According to PBEsol on rescaled r2SCAN geometries, Pt2Si in I4/mmm (remark: not checked against measurements) has a bulk ballistic G/A along [010] (T = 300 K) of 0.500 ×10¹⁵ S/m².